crystal	symmetry	method	remark	formation enthalpy [eV per atom]
orthorhombic ordered W2Al0.25Ga0.75	Immm	r²SCAN	-	0.12
triclinic Zn3CdBi2P2N8	P1	PBEsol+D3(BJ)	doubtful: it includes the strain energy of another functional's geometry	-0.17
K5ClI4	Immm	SCAN+rVV10	doubtful: it includes the strain energy of another functional's geometry	-1.91
Ti2Ru3PtAl2	I-4m2	r²SCAN+SOC	-	-0.98
monoclinic Sn4AsI3Br2	C2/m	HSE	-	-0.50
trigonal NaSrIrH6	P3m1	GGA-PBEsol	-	-0.51
monoclinic AsSb3Se3Te3	Pm	DFT-LDA	doubtful: it includes the strain energy of another functional's geometry	-0.12
tetragonal ordered InP0.5As0.5	I-42d	r²SCAN	-	-0.38
Sb2BiPTe2Se4	Cm	r²SCAN+rVV10	doubtful: it includes the strain energy of another functional's geometry	-0.18
Ti2AgNiAl2	P-6m2	SevenNet-l3i5 (machine-learned potential)	-	-0.37
orthorhombic BaIn2Te4	Cccm	r²SCAN+SOC	doubtful: it includes the strain energy of another functional's geometry	-0.98
orthorhombic In2Ga4AlSb7	Imm2	DFT-LDA	-	-0.13
monoclinic AlInGa2N2As2	Pm	r²SCAN+rVV10	doubtful: it includes the strain energy of another functional's geometry	-0.43
monoclinic PdNb2S4Te2	C2/m	r²SCAN+D3(BJ)	-	-0.86
Na4BaSb2	R-3m	r²SCAN	-	-0.77
rhombohedral ordered ZnSe0.2Te0.8	R-3m	SevenNet-0 (machine-learned potential)	-	-0.25
monoclinic AgCuGa2TeS3	Cm	r²SCAN+SOC	doubtful: it includes the strain energy of another functional's geometry	-0.54
La2AuZnAg2	Cm	rMS-RPBEl	doubtful: it includes the strain energy of another functional's geometry	-0.50
rhombohedral CaZn2WO6	R3	r²SCAN	-	-2.26
tetragonal YPd5Sb	P4/mmm	HSE	-	-0.91
tetragonal ZrSnO4	I41md	DFT-LDA	-	-2.89
ScLiSTe	R-3m	PET-OMat-S (machine-learned potential)	-	-1.36
PbMgS2	R-3m	DFT-LDA	-	-1.05
tetragonal Rh3Al	I4/mmm	r²SCAN	-	-0.52
orthorhombic MnPdPt2O6	Cmmm	HSE	not the ground state	-0.88
TiCu2	Fd-3m	r²SCAN	-	-0.09
tetragonal Mg4NiCu	I422	BEEF-vdW	-	-0.14
tetragonal MgHg4Se2Te3	I-4m2	GGA-PBEsol	-	-0.29
orthorhombic CuZnSb	Cmcm	HSE	doubtful: it includes the strain energy of another functional's geometry	0.01
trigonal Ir2Si3	P-3m1	PET-OMat-S (machine-learned potential)	-	-0.41
orthorhombic Mg2Cd2ZnS5	Imm2	PET-MAD-S 1.6 (machine-learned potential)	-	-1.20
trigonal Rb2InScS4	P-3m1	vdW-DF-cx	-	-1.64